| Crystal | Space group | Case | Theory | Remark | Result |
|---|---|---|---|---|---|
| atomic H adsorbed on bare CoSi2(111), ending in a Si-Co-Si trilayer | - | surface coverage 0.91 /nm² | r2SCAN+rVV10 | - | net charge of the adsorbed species by Bader partitioning -0.45 e; adsorbate-induced work-function shift, Δφ -0.07 eV; absolute Hirshfeld spin moment of the adsorbate 0.00 μ_B |
| pseudomorphic Ni on fcc Co(100) | - | - | rev-vdW-DF2 | the same calculation in r2SCAN+rVV10 missed its lab check on wetting | formation energy per atom of monolayer 1 relative to the unstrained bulk metal (negative = wetting) -0.15 eV; per-atom energy of added monolayer 2 with the unstrained bulk metal as zero 0.03 eV; per-atom energy of added monolayer 3 with the unstrained bulk metal as zero -0.01 eV; formation energy of the first monolayer per unit area, from the bulk metal and the bare substrate -0.40 J/m²; energy cost per atom of placing the first monolayer in the second layer, with the substrate's top layer above it 0.17 eV |
| a-Si3N4 with 4.3 F/nm² and 4.3 NH/nm² | - | Mo(CO)6 adsorbed, supercell area of 1.16 nm² | transition-state theory on ωB97M-V//r2SCAN+rVV10 | not checked against measurements; one patch of a glass that a learned potential made; the slab has a lower form | Arrhenius parameter Ea of molecular desorption at 250 °C 0.54 eV; log10 of the rate coefficient for molecular desorption in s⁻¹ at 150 °C 10.3; log10 of the rate coefficient for molecular desorption in s⁻¹ at 250 °C 11.6; log10 of the rate coefficient for molecular desorption in s⁻¹ at 350 °C 12.4; log10 of the rate coefficient for molecular desorption in s⁻¹ at 450 °C 13.0 |
| monoclinic Al8Mo3 intermetallic | C2/m, no. 12 | substitutional Mo on the Al sublattice paired with a single Al vacancy, unit cell angle β = 101° | DFT (r2SCAN) | not checked against measurements; a lower path may exist; uses lower magnetic states in which it wasn't relaxed; the path runs obliquely to this direction | activation volume of migration along the c axis 3.8 Å^3; Vineyard attempt frequency along c 450 THz; magnitude of the imaginary frequency at the saddle point along c 4.0 THz |